orthorhombic CsRbSe3 (space group Cmc2_1) by PBEsol -> average distance from Cs to its 7 nearest neighbors 3.582 angstrom